At the RPBE//rev-vdW-DF2 level, the Co(CO)4* → Co(CO)3* + CO* step on a mixed Co/Si-terminated CoSi(100) slab carrying 12.8 co-adsorbed H per nm² (surface cell area 1.17 nm²) (remark: the clean surface's value is doubtful; further bonds break past the saddle) shows a transition-state destabilization relative to the clean surface, both energies referenced to the gas (positive = less stable) of 1.96 eV.